Simulation summary

HfPdSn (P63mc, No. 186), Zr_Hf, 1 in every 12 substituted | DFT-r2SCAN | lattice parameter a 4.480 Å | lattice parameter c 6.901 Å | average nearest-neighbor distance at the 14-coordinate dopant site 3.187 Å | ΔV/V (per-atom volumes) 0.128 %
MgCu2-type LaCo2 | DFT-PBEsol (remark: doubtful: two programs disagree under PBEsol) | net magnetic moment μ 0.09 μB/atom